Calculated properties

W4AlC (I422) by MS2 (remark: doubtful: it includes the strain energy of another functional's geometry) → E_mix (ref. W2Al and W2C, both I4/mcm) 176.1 meV per atom